Simulation summary

| Crystal | System | Theory | Result |
|---|---|---|---|
| gas-phase formation of RuH2(O)F2 and BH2F from RuH(O)F3 and BH3 via ligand exchange | - | ωB97X-D3(BJ) | separation between the B and H atoms of the second reactant's reacting bond 1.20 angstrom; Mayer bond index for the B-H bond that reacts in the second reactant 0.98; boron partial charge in reactant 2 (Hirshfeld scheme) 0.18 e |
| transition state of the gas-phase addition MoO2(acac)2 + BH3 → MoH(O)(BH2O)(acac)2 | singlet path, step 1 of 2; acac: acetylacetonate | ωB97X-D3(BJ) | B–H separation for the bond that undergoes scission in the reaction 1.22 angstrom; Mayer bond order of the reaction's scissile B–H bond 0.86; d(Mo–H) for the bond formed by the reaction 2.56 angstrom; Mo–H Mayer BO (bond made in the reaction) 0.14; d(B–O) for the bond formed by the reaction 1.62 angstrom; B–O Mayer BO (bond made in the reaction) 0.55 |